tetragonal Pt2 Si1 in I4/mmm, stretched along [110], otherwise unconstrained by r2SCAN (remark: past the peak, where the crystal may have given way) => transverse strain (perpendicular to the load and to [001], at 2.5% tensile strain) 0.1 %